First-principles data

With VASP (HSE06 single points, Freysoldt), we obtain for Sc–VO pair (threefold O site) in HfO2 at Δμ(O) = −2 eV a thermal trap depth of the first electron of 1.75 eV, an E_relax for the first trapped electron of 1.19 eV and an E_binding of 0.917 eV.